DFT results

## Mg4Pd2Sn5 in P2/m, neutral Mg vacancy (next to 4 Pd), 33-atom cell, from the pure elements
AM05 results
remark: doubtful: it includes the strain energy of another functional's geometry
formation energy E$_{f}$: 1.7 eV

## Hf$_{3}$MnIr$_{2}$ in P4/mmm, neutral Mn monovacancy, 24-atom supercell, referenced to the pure elements
DFT-HSE06 results
remark: doubtful: it includes the strain energy of another functional's geometry
formation energy E$_{f}$: 0.5 eV